Q: What does DFT-r2SCAN give for AlSbO4 (aluminum antimonate) (P21/c, no. 14)?
A: The static dielectric constant is 11.0.
In experiments on AlSbO4 (P42/mnm), the static permittivity is 6.3 (ceramic, at 4 GHz).

Task: estimate the optB88-vdW result for TaRh2Ru (P4/mmm) (on the lattice of TaRh2Ni).
Answer: computed band gap 0.00 eV

Task: estimate the PET-OMat-S (machine-learned potential) result for CaHfNb2B8 (Immm).
Answer: shear modulus (Hill average) 203.1 GPa, Young's modulus (Hill average) 468.8 GPa, Poisson's ratio (Hill average) 0.154, longitudinal speed of sound in a polycrystal 8.543 km/s, transverse speed of sound in a polycrystal 5.463 km/s and elastic Debye temperature 830.1 K

Q: What does DFT-r2SCAN give for Ni2B (dinickel boride) (I4/mcm, no. 140) (biaxial ε∥ = -1%, (001) plane) (remark: without LO-TO splitting)?
A: The highest zone-center phonon is 514 cm-1.